First-principles data

Within r²SCAN on HSE06 geometries, interstitial Ta in 4H-SiC (P63mc) (4H polytype, charge +2, spin 1/2, about Cs symmetry, nucleus: C with 4 Si at 1.77 to 1.90 Å, 4.09 Å from the atom with the most spin, mean of 2 alike) is found to have an integrated spin magnetization in the atom's Voronoi volume of 0.011 electrons.
A lanthanum–indium defect pair (La<sub>Hf</sub>–In<sub>Hf</sub>) in monoclinic hafnium dioxide (charge -1, spin 1/2, about C1 symmetry, nucleus: Hf with 7 O at 2.01 to 2.34 Å, 2.17 Å from the atom with the most spin) was studied in r²SCAN on HSE06 geometries (remark: this charge is never the stable one), where its integrated spin magnetization in the atom's Voronoi volume equals -0.015 electrons.
A magnesium–hafnium defect pair (Mg<sub>Si</sub>–Hf<sub>Si</sub>) in α-quartz silicon dioxide (#154) (charge -1, spin 1/2, about C1 symmetry, nucleus: Si with 4 O at 1.58 to 1.64 Å, 3.32 Å from the atom with the most spin) was studied in HSE06 (remark: HSE06, which gave the structure, may spread the hole too far), where its integrated spin magnetization in the atom's Voronoi volume equals 0.001 electrons, its s-orbital spin population in the atom's PAW sphere equals -0.001 electrons, its p-orbital spin population in the atom's PAW sphere equals -0.001 electrons and its d-orbital spin population in the atom's PAW sphere equals 0.003 electrons.
A gallium–gold defect pair (Ga<sub>Si</sub>–Au<sub>Si</sub>) in c-silicon (charge +1, spin 1/2, about Cs symmetry, nucleus: Si with 4 Si at 2.33 to 2.36 Å, 6.14 Å from the atom with the most spin, mean of 2 alike) was studied in DD-PBE0 on HSE06 geometries, where its integrated spin magnetization in the atom's Voronoi volume equals 0.028 electrons.
Interstitial H next to interstitial O in cubic Y2O3 (Ia-3) (charge 0, spin 1/2, about C1 symmetry, nucleus: Y with 7 O at 2.25 to 2.38 Å, 2.26 Å from the atom with the most spin) was studied in HSE06 (remark: this charge is never the stable one), where its integrated spin magnetization in the atom's Voronoi volume equals -0.008 electrons, its s-orbital spin population in the atom's PAW sphere equals -0.002 electrons, its p-orbital spin population in the atom's PAW sphere equals -0.004 electrons, its d-orbital spin population in the atom's PAW sphere equals -0.009 electrons and its N<sub>f</sub>↑ − N<sub>f</sub>↓ in the atom's PAW sphere equals 0.001 electrons.
A tantalum–carbon defect pair (Ta<sub>Hf</sub>–C<sub>O</sub>) in ordered Hf<sub>0.5</sub>Zr<sub>0.5</sub>O<sub>2</sub> (#7) (polar orthorhombic phase, Hf and Zr in alternate (001) planes, charge 0, spin 1/2, on the O site with 2 Hf and 1 Zr at a mean 2.11 Å, about C1 symmetry, nucleus: Hf with 6 O at 2.05 to 2.25 Å and 1 C at 2.23 Å, 2.23 Å from the atom with the most spin) was studied in r²SCAN on HSE06 geometries (remark: this charge is never the stable one), where its integrated spin magnetization in the atom's Voronoi volume equals 0.003 electrons.